| compound | symmetry | system | method | remark | change of net moment [μB] |
|---|---|---|---|---|---|
| AlMnNi2 | Fm-3m | neutral aluminum vacancy defect, μ_Al at the Al-rich limit | r2SCAN | ends as Ni on Al's site beside a vacancy of Ni | 1.1 |
| Pt7Pd2Ca2Sr | R-3m | neutral strontium vacancy defect, μ_Sr at the Sr-rich limit | r2SCAN | ends as Ca on Sr's site beside a vacancy of Ca | 0.0 |
| CuNi4Mg | F-43m | neutral magnesium vacancy defect, μ_Mg at the Mg-rich limit | r2SCAN | ends as another defect, in which one Ni atom has moved into the empty site | 2.4 |
| 4H-SiC | P63mc | neutral carbon vacancy defect, 2a site (0, 0, 0.19), C-rich conditions | r2SCAN | - | 0.0 |
| MoTaN | P4/nmm | neutral molybdenum vacancy defect, μ_Mo at the Mo-rich limit | r2SCAN | ends as Ta on Mo's site beside a vacancy of Ta | 0.0 |
| In7GaP8 | F-43m | neutral In vacancy, site 4a at 0 0 0, In-rich | r2SCAN+rVV10 | ends as P on In's site beside a vacancy of P | 1 |
| Ag3Pt | Pm-3m | neutral silver vacancy defect, μ_Ag at the Ag-rich limit | r2SCAN | ends as Pt on Ag's site, 5.0 Å from a vacancy of Pt | 0.0 |
| Co21Sn2B6 | Fm-3m | neutral Sn vacancy, Sn-rich | r2SCAN | ends as Co on Sn's site, 4.5 Å from a vacancy of Co | 0.5 |